Calculated properties

Compound & Symmetry & System & Method & Result & measured \\
\hline
wurtzite aluminum arsenide & P6$_{3}$mc & (11$\bar{2}$0) face, d$_{slab}$ = 8.0 Å & GGA-PBEsol & E$_{vac}$ − E$_{CBM}$ 3.92 eV & AlAs (zincblende, F-43m): electron affinity = 3.5 eV (298 K) \\
AlSc2N3 & Immm & (001) surface, 18.5 Å film & GGA-PBE & average nearest-neighbor distance ⟨d$_{NN}$⟩ 2.109 Å; height difference between the highest and lowest nuclei in the film 16.71 Å; min. internuclear distance 1.975 Å & - \\
In$_{3}$Ga$_{3}$S$_{2}$Se$_{4}$ & Cm & nanosheet, 1 ML & r2SCAN+D3(BJ) & cleavage energy E$_{cl}$ 0.25 J/m² & - \\
Sr$_{2}$MgB$_{2}$O$_{6}$ & C2/m & Ge incorporated on the B sublattice, 16.7% Ge doping & PBE+D3 & net magnetic moment of the simulation cell (spin only) 1 Bohr magnetons; largest local magnetic moment (spin contribution) 0.345 Bohr magnetons & - \\
MoGeSi & Pmn21 & W substituting for Mo (next to 5 Ge and 4 Si), 25% W & LDA & electronic density of states near the Fermi level (within about 0.4 eV) 0.124 states/eV per atom & - \\
MoS2 & - & sheet & AM05 & ionisation energy 5.81 eV & - \\
TiSiC2 & R3m & (11-20) surface, 9.5 Å film & GGA-PBEsol & E$_{vac}$ − E$_{CBM}$ 3.53 eV & - \\
WMo2Si6 & C222 & - & HSE06 & calculated electronic band gap 0.41 eV & - \\